Computed values

Task: estimate the HSE result for MgCrP2O7 (No. 2).
Answer: magnitude of the largest Cr magnetic moment within atomic spheres 3.07 μ_B

Q: What does r²SCAN+rVV10 give for K2Sc2ZrSe6 (C2/m)?
A: The electron effective mass m_e* along the b direction is 0.56 m_0, the electron effective mass along the a axis is 0.58 m_0 and the m_e* (⊥ ab) is 1.9 m_0.